DFT results

Formula & Space group & Method & Remark & E_form [eV atom⁻¹] \\
\hline
ZrNi₄Ag & F4̄3m & GGA-PBEsol & - & -0.4 \\
Li₄AgF₅ & R3̄m & r²SCAN & doubtful: it includes the strain energy of another functional's geometry & -2.8 \\
LiLaSb₂O₇ & I4̄m2 & DFT-LDA & - & -2.3 \\
BAl₂PAs₂ & Imm2 & GGA-PBE & - & -0.2 \\
In₄TeSeS₂ & R3m & PBE+D3(BJ) & - & -0.5 \\
Ba₄Ni₂Ga₂O₉ & Fmmm & PBE+U & - & -2.3 \\
K₃LiCr₂O₈ & P3̄m1 & GGA-PBEsol & - & -2.1 \\
Zr4Al3C6 & P63/mmc & GGA-PBEsol & - & -0.7 \\
RbNa2MnO3 & Pnma & PBE+U & - & -1.7 \\
ScHfN2F & P-6m2 & GGA-PBE & - & -1.6 \\
SnSiC2 & P63mc & GGA-PBE & - & 0.4 \\
Rb₂ScAgCl₆ & P4/mmm & GGA-PBE & doubtful: it includes the strain energy of another functional's geometry & -1.8 \\
SrErMn₄O₇ & Cmc2₁ & PBE+U & - & -2.5 \\
AgCo₂Ni & P4mm & revTPSS & doubtful: it includes the strain energy of another functional's geometry & 0.2 \\
SiVN2F2 & Pm & r²SCAN & doubtful: it includes the strain energy of another functional's geometry & -1.9 \\
GeBiSbSe₄ & Cm & PET-OMat-S (machine-learned potential) & doubtful: it includes the strain energy of another functional's geometry & -0.3 \\